Calculated properties

| Compound | System | Theory | Remark | Result |
|---|---|---|---|---|
| heavily germanium-doped GaN (P63mc, 2.78% of the nitrogen replaced, 1.2×10²¹ dopant atoms/cm³) | periodic array of neutral dopants, at the undoped r2SCAN lattice, no spin-orbit coupling | LAK on r2SCAN geometries | not checked against measurements; the valence band edge is ill-defined | computed mean energy of the minority-spin Ge p level in the gap (above the valence band edge) 1.11 eV; computed bottom of the minority-spin Ge p level in the gap (above the valence band edge) 0.72 eV; computed top of the minority-spin Ge p level in the gap (above the valence band edge) 1.61 eV; filling of the minority-spin Ge p level in the gap 67 %; share on Ge of the minority-spin Ge p level in the gap 31 % |
| Ru(0001) surface with a (2×2) quarter-monolayer oxygen overlayer at hcp sites and 7.9 subsequently adsorbed chlorine atoms per nm² | reaction HCl(g) → Cl(surface) + 1/2 H2(g), 1.01 nm² cell | RPBE//r2SCAN+rVV10 | r2SCAN+rVV10 missed its lab check | mean differential reaction energy over the range from zero to this coverage -0.35 eV |
| Si–O bond cleavage in Si(OSiH3)(OH)2-OSiH3 (SiO2 cluster model) by HF with acetic acid in aqueous solution | 3 further explicit waters, etchant at 1 mol/L, its parts already together, associative path | PBE0-D3(BJ)/SMD//B3LYP-D4 | this method missed its lab check; in ωB97M-V/SMD it lies below a neighboring minimum, so is no barrier from that side | relative free energy of the second transition structure (H transfer) at 25 °C, with the sum of the isolated reactants set to zero 38.4 kJ/mol; Gibbs free energy of TS3 (Si-O bond cleavage) relative to the separated reactants at 25 °C 40.4 kJ/mol |
| hydroxylated monoclinic HfO2(001), with 7.6 bridging OH per nm² | surface O atom (bonded to H and 2 Hf, and to Hf of the adsorbate; 0.2 Å above the adsorbate-free surface's top heavy atom) beside the adsorbed product of the step O-Hf(NEtMe)3* + H2O → O-Hf(NEtMe)2(OH)* + HNEtMe (earlier: Hf(NEtMe)4 binds at O-H and loses NEtMe as HNEtMe), coverage 0.95 per nm² | HSE06 ΔSCF on r2SCAN+rVV10 geometries | its lab check passed, but had no case like this; the product may have lower forms | O 1s XPS binding energy referred to the vacuum level of the surface before adsorption and calibrated to a single measured peak 537.37 eV; O 1s relative binding energy (substrate line set to zero) 2.06 eV |
| monoclinic Ga2O3 | point defect V_Ga, on the Ga site with 4 O neighbours at a mean 1.84 Å, net spin 2 μB at charge -1 and 1 μB at charge -2, in a metastable form at charge -1 | HISS | one charge is never the lowest (negative U); such values missed their lab check | Franck–Condon relaxation energy in charge state -1 after a vertical transition from charge state -2 1.43 eV; dimensionless Huang–Rhys coupling constant S for the defect relaxing in charge state -1 from its charge -2 geometry 35; effective vibrational energy ħΩ of the charge -1 state along the -1/-2 configuration coordinate 36 meV; Franck–Condon relaxation energy in charge state -2 after a vertical transition from charge state -1 1.53 eV; dimensionless Huang–Rhys coupling constant S for the defect relaxing in charge state -2 from its charge -1 geometry 34; effective vibrational energy ħΩ of the charge -2 state along the -1/-2 configuration coordinate 40 meV |
| the gas-phase dissociative ionization e⁻ + BCl3(thf) → BCl3⁺ + THF + 2 e⁻ | thf: tetrahydrofuran | r2SCAN-D4//ωB97X-D3(BJ) | not checked against measurements | thermodynamic threshold (T = 0 K) 11.82 eV |
| Cl_O in amorphous In-Ga-Zn-O (In:Ga:Zn = 1:3:2) | at an O site originally bonded to Ga at 1.82 Å, Ga at 1.88 Å, Zn at 1.94 Å, Fermi level at the conduction band minimum, against ½Cl2 and ½O2 | HISS | a learned potential made the glass; not checked against measurements; one site in one model; the ion has left its site, so it's more like an interstitial near a neutral vacancy | E_f (q = -1) 2.92 eV |
| the reaction CHCHCCHC* → CCHCCHC* + H* on Rh(111) | - | harmonic transition-state theory on RPBE//rev-vdW-DF2 | - | log10 of the forward rate coefficient in s⁻¹ at 200 °C 5.6; log10 of the forward rate coefficient in s⁻¹ at 300 °C 7.0; log10 of the forward rate coefficient in s⁻¹ at 400 °C 7.9; log10 of the reverse rate constant in s⁻¹ at 300 °C, per site at unit coverages 8.9 |